First-principles data

| compound | symmetry | system | method | remark | result | observed |
|---|---|---|---|---|---|---|
| SrCaSn | Pnma | Y substituting for Sr, 12.5% Y | PBEsol | - | lattice parameter a 8.114 Å; b lattice parameter 5.107 Å; unit-cell edge length c 9.567 Å; average bond length at the dopant site (11 nearest neighbors) 3.640 Å; per-atom volume change ΔV/V$_{0}$ -2.242 % | - |
| BiCrS2Br2 | Pmm2 | sheet, 2 layers | rev-vdW-DF2 | - | magnetic moment per atom 0.50 μB per atom | - |
| MgZnIn$_{4}$O$_{8}$ | F$\bar{4}$3m, cubic | - | r2SCAN+D4 | - | CBM effective mass 0.24 m0 | - |
| (11$\bar{2}$0)-oriented Hf$_{2}$Zr$_{2}$CN$_{3}$ surface | P$\bar{3}$m1, trigonal | 6.3-Å-thick slab | PBEsol | - | surface formation energy 3.00 J m-2 | - |
| ordered Ga$_{0.5}$Al$_{0.5}$P | P$\bar{4}$m2, tetragonal | neutral interstitial H atom, cell size N$_{atoms}$ = 32 | PBE+D3(BJ) | doubtful: the moment doesn't fit the electron count, so bands are partly filled on this k-mesh | total spin magnetic moment of the cell 0.842 Bohr magnetons; maximum spin magnetic moment on a single atom 0.098 Bohr magnetons | - |
| Nb$_{2}$WMoSe$_{8}$ | Pmm2, orthorhombic | - | r2SCAN+D3(BJ) | - | D(E) averaged from about 0.4 eV below to about 0.4 eV above E$_{F}$ 0.483 states/eV per atom | - |
| (11$\bar{2}$0)-oriented ordered Mg$_{0.8}$Cd$_{0.2}$Se surface | R3m, rhombohedral | 4.3-Å-thick slab | AM05 | - | conduction band minimum below the vacuum level 3.13 eV | - |
| (111)-oriented Ca$_{2}$OsH$_{6}$ surface | Fm$\bar{3}$m, cubic | 4.1-Å-thick slab | r²SCAN | doubtful: it includes the strain energy of another functional's geometry | surface formation energy 0.60 J m-2 | - |
| hcp Ni | P63/mmc | (10-10) surface, 4.2 Å film | PBEsol | - | average nearest-neighbor distance ⟨d$_{NN}$⟩ 2.385 Å; film thickness t from the outermost nuclear positions 2.476 Å; closest atom–atom distance 2.385 Å | - |
| WMoS$_{3}$Se | Cm, monoclinic | two-dimensional (2D) nanosheet, 1 monolayer | r²SCAN | doubtful | conduction band minimum below the vacuum level 4.17 eV | - |
| NaLiSc$_{2}$Te$_{4}$ | P4/mmm, tetragonal | - | SCAN | - | enthalpy of formation -1.17 eV atom⁻¹ | - |
| NbW$_{3}$Se$_{8}$ | Pmm2, orthorhombic | - | r2SCAN+rVV10 | - | lattice parameter a 3.346 Å; b lattice parameter 13.03 Å; unit-cell edge length c 5.795 Å | - |
| (010)-oriented ordered TiSi$_{0.5}$Ge$_{0.5}$ surface | P$\bar{6}$m2, hexagonal | 7.0-Å-thick slab | PBEsol | - | average nearest-neighbor distance ⟨d$_{NN}$⟩ 2.443 Å; film thickness t from the outermost nuclear positions 5.273 Å; closest atom–atom distance 2.389 Å | - |
| cubic SrTiO3 | Pm-3m | - | r²SCAN | - | calculated E$_{gap}$ 2.26 eV | band gap 3.27 eV (perovskite) |
| (10$\bar{1}$0)-oriented Mg$_{10}$CdPb surface | P$\bar{6}$2m, hexagonal | 14.3-Å-thick slab | PBEsol | doubtful | D(E) averaged from about 0.2 eV below to about 0.2 eV above E$_{F}$ 0.412 states/eV per atom | - |
| (010)-oriented silica surface | Cc, monoclinic | 4.3-Å-thick slab | LDA | - | valence band maximum below the vacuum level 8.61 eV | SiO2 (amorphous): ionisation energy 9.4 eV |